First-principles data

We ran RPBE//r2SCAN+rVV10 on the reaction Cl* + H* → HCl(g) (recombinative desorption) at two neighbouring top atoms (C-Cl and C-H) on otherwise H-covered 4H-SiC(000-1) (0.98 nm² cell) (remark: not checked against measurements; its electronic state is in doubt) and found that its pre-desorption reaction energy (to adsorbed products) is 3.06 eV and its desorption energy of the gaseous product is -0.07 eV. We ran r2SCAN+rVV10 on La-doped polar orthorhombic Hf0.5Zr0.5O2 (Pca2₁) with La on 6.25% of cation sites and charge-compensating vacancies on 1.56% of O sites ((001) film at -3% biaxial strain, one quasi-random Hf15Zr15La2O63 cell) (remark: not checked against measurements) and found that its mean strain-clamped static permittivity, electronic plus ionic is 22.2, its clamped out-of-plane dielectric constant of the film (static) is 25.3, its mean high-frequency relative permittivity is 4.90, its κ along the long axis a (static, fixed strain) is 19.3, its static dielectric constant along b at fixed strain is 22.1 and its clamped static relative permittivity along the polar axis c is 25.3. We ran harmonic transition-state theory on r2SCAN+rVV10//rev-vdW-DF2 on SiIOC(CH3)(CHC(CH3)(O))* → SiOC(CH3)(CHC(CH3)(O))* + I* on Co/Si-terminated CoSi(100) (remark: the same calculation in rev-vdW-DF2 missed its lab check on barriers; close to its periodic image, so may depend on the cell's size; the slab's lower magnetic state isn't used) and found that its log10 of the forward rate coefficient in s⁻¹ at 200 °C is 4.5, its log10 of the forward rate coefficient in s⁻¹ at 300 °C is 5.9 and its log10 of the forward rate coefficient in s⁻¹ at 400 °C is 6.9. When SiH(NMe2)3 adsorbed on α-cristobalite SiO2(101) with 2.4 OSiMe3 and 2.4 OH per nm² (coverage 0.61 per nm², intact) is calculated with HSE06-D3//r2SCAN+rVV10 (remark: not checked against measurements; distant slab atoms move, so it may depend on the cell's size; one of several forms of this termination), the electronic adsorption energy ΔE_ads, exothermic negative is -0.73 eV. We ran CCSD(T)//PBE0-D3(BJ) on the gas-phase reaction GaBr3(SMe2) → GaBr3 + Me2S and found that its bond dissociation energy at 298 K (as an enthalpy) is 107.3 kJ mol⁻¹. We ran ωB97X-D3(BJ) on the gas-phase abstraction Ir(MeCp)(cod) + OH → Ir(cyclo[C(CH2)CHCHCHCH])(cod) + H2O (cod: 1,5-cyclooctadiene) and found that its entropy of reaction at 298 K and 1 bar is 5.4 J/(mol K) and its zero-point energy difference (products minus reactants) is -2.7 kJ mol⁻¹. We ran PBEsol on r2SCAN geometries on substitutional S solute on the Te site at a coherent (111) twin boundary in CdTe [F-43m] (a rotation twin, charge 0) (remark: not checked against measurements) and found that its segregation energy at the site closest to the fault plane (negative = bound) is -0.003 eV. We ran PBEsol on HSE06 geometries on interstitial C in C [Fd-3m] (charge +1, spin 1/2, about D2 symmetry, nucleus: C with 4 C at 1.41 to 1.58 Å, 1.41 Å from the atom with the most spin, mean of 4 alike) and found that its ¹³C Fermi contact term a is 21.5 MHz, its dipolar ¹³C hyperfine coupling constant T (A∥ = a_iso + 2T) is 3.90 MHz and its Voronoi spin population of the atom is 0.025 electrons.